When the reaction SiH3Cl → SiH3* + Cl* on amorphous HfO2 with 6.7 OH per nm² (1.19 nm² cell, gas at 10 Pa) is calculated with transition-state theory on ωB97M-V//r2SCAN+rVV10 (remark: r2SCAN+rVV10 missed its lab check on sticking probabilities; a lower path may exist; an adduct forms first, over the path's highest saddle; one patch of a glass that a learned potential made; other bonds change too; the product can fall back, so it assumes a further step that takes 1 s), the log10(net TOF / s⁻¹) at 150 °C, without competing reactions is 4.0, the log10(net TOF / s⁻¹) at 250 °C, without competing reactions is 1.3, the log10(net TOF / s⁻¹) at 350 °C, without competing reactions is -1.0 and the log10(net TOF / s⁻¹) at 450 °C, without competing reactions is -2.5.